Computed values

trigonal CInMoTa [No. 164]
functional: DFT-PBEsol
volume: 14.8 Å³/atom

orthorhombic GeNiTi [No. 62], -2% uniaxial strain along [010]
functional: DFT-PBEsol
volume: 13.4 Å³/atom

orthorhombic NPtV3 [No. 47]
functional: r2SCAN+SOC
volume: 11.9 Å³/atom

tetragonal HKRb2Te [No. 123], +2% uniaxial strain along [100]
functional: DFT-r2SCAN
volume: 34.3 Å³/atom